According to r²SCAN+U, InCrVF6 [P312] has a magnitude of CQ(Cr) of 2.87 MHz, a highest zero-field quadrupole resonance frequency of the Cr nuclei of 1.44 MHz, a principal component of the electric field gradient at the vanadium site of 1.31 ×10²¹ V/m², an asymmetry parameter of the electric field gradient at V of 0.00, a magnitude of CQ(V) of 1.65 MHz and a highest zero-field quadrupole resonance frequency of the V nuclei of 0.354 MHz.
According to DFT-r2SCAN, Y5ScAl4 [P4/mmm] has a D(EF) of 0.38 per eV per atom.
According to DFT-r2SCAN, CePrN2 [R-3m] has a ρλ along the worst axis of 40.0 ×10⁻¹⁶ Ω m².
According to r²SCAN+U, VHP2O7 [P21] has a magnetic moment per atom of 0.2 μ_B/atom.
At the DFT-r2SCAN level, the Mössbauer hyperfine parameters of 99Ru in Ti2RuGe2 [P4/mbm] shows a chemical isomer shift of Ru relative to ruthenium metal of -0.40 mm/s, a Mössbauer quadrupole coupling of ruthenium of -0.16 mm/s, a principal component of the electric field gradient at the ruthenium site of -2.04 ×10²¹ V/m² and an asymmetry parameter of the electric field gradient at Ru of 0.00.
At the r²SCAN+U level, vanadium(III) phosphate (VPO4) [Pnma] shows an energy above hull (E_hull) of 38 meV atom⁻¹ and a crystal density of 3.46 g/cm3.
At the DFT-r2SCAN level, Ba3Rh2Sn2 [Pbcm] shows a volume of 30 Å³ per atom.
According to DFT-r2SCAN, Sc4ZrRu [P4/mmm] has a real part ε1 of the complex permittivity for 633 nm light of -2.0 and an ε2 at 633 nm of 13.